Simulation summary

elementary step CH₃CH₂I* → CH₂CH₂I* + H* on N(CH₃)₂-covered Mo(110) with 4.5 preadsorbed N(CH₃)₂ per nm², 1.12 nm² cell by harmonic transition-state theory on RPBE//rev-vdW-DF2 (remark: the program warned about an electronic state; the layer rearranges into a higher form than its reference, and a lower one may exist; a lower path, on which other bonds change too, may exist; may be too fast, as any rise to the separated fragments isn't counted; a reactant or product has no intact minimum; the reactant is unbound in this method, so this means little) → log10 of the forward rate constant in s⁻¹ at 200 °C 1.3, log10 of the forward rate constant in s⁻¹ at 300 °C 3.2, log10 of the forward rate constant in s⁻¹ at 400 °C 4.6
tetragonal (P42/nmc) Hf0.5Zr0.5O2 with Ge on 6.25% of the cation sites and Ce on 6.25% of the cation sites, stress-free, one quasi-random Hf14Zr14Ge2Ce2O64 cell by HSE06 on r2SCAN+rVV10 geometries (remark: the same calculation in r2SCAN+rVV10 missed its lab check) → ΔE vs. Pca2_1 -31.6 meV per formula unit
low-cristobalite SiO₂(101) with 4.9 single silanol groups per nm², then 3.7 HF per nm² added, recoil ejection of HF from the surface, kick along the outward normal to the group HF as a whole, which has no covalent bonds to the surface and whose F lies 0.45 Å below the highest atom, 1.63 nm² cell at 0 K by PBEsol on r2SCAN geometries (remark: not checked against measurements) → rigid separation energy of neutral HF from the surface (no atoms relaxed) 1.38 eV
intermediate for aqueous cleavage of the Si-Ge bond in the SiH(GeH₃)(OH)-GeH₃ cluster model of SiGe by HF in the presence of H₃O⁺, 3 further explicit waters, etchant at 1 mol/L, its parts already together, associative path; at this point: adduct by ωB97M-V/SMD//B3LYP-D4 → Si(central)–Ge(leaving) Wiberg index 0.97, IAO partial charge of the central Si 0.76 e, leaving-germanium IAO charge 0.21 e, Wiberg bond index of the newly formed Si–F bond 0.50
clean monoclinic ZrO₂(-111) surface, surface O atom (bonded to 2 Zr, and to Si of the adsorbate; 0.1 Å above the adsorbate-free surface's top heavy atom) beside intact adsorbed Si2Cl6, coverage 0.75 per nm² by r2SCAN on r2SCAN+rVV10 geometries (remark: at best metastable, as a reacted form is lower) → O Bader charge (ground state) -1.49 e, atoms-in-molecules (AIM) charge on O with the core vacancy present and its charge counted -0.90 e
interstitial H in a non-crystalline In-Ga-Zn mixed oxide (In:Ga:Zn = 3:2:1 by moles of metal), 174-atom sample no. 1 by HISS (remark: a learned potential made the glass; the activation energy is too high, to judge by measurements) → percolation barrier for migration, referenced to the deepest site, charge +1 1.41 eV
As vacancy with 2 added H near the interface of Al₂O₃ on As-terminated In₀.₅Ga₀.₅As(001), 1.1 Å into the In0.5Ga0.5As from interface 1, the upper As-terminated (001) face of In0.5Ga0.5As against Al2O3 by r²SCAN (remark: one site in one model; the passivant doesn't stay bonded at the defect; its depth differs with its charge; not checked against measurements) → total binding energy with respect to 2 isolated H atoms (positive = stable), with the charge state held at +3 3.91 eV, total binding energy with respect to 2 isolated H atoms (positive = stable), with the charge state held at +2 4.02 eV
F-doped amorphous Ga-Zn-O (one F_O, Ga:Zn = 2:1), at an O site originally bonded to Ga at 1.81 Å, Ga at 1.88 Å, Zn at 1.99 Å by HISS (remark: a learned potential made the glass; not checked against measurements; one site in one model; includes a lasting rearrangement of the glass) → Fermi level, counted upwards from the conduction band minimum, at which the ion takes two electrons and parts into a neutral O vacancy and a distant ion (charge +1) -0.34 eV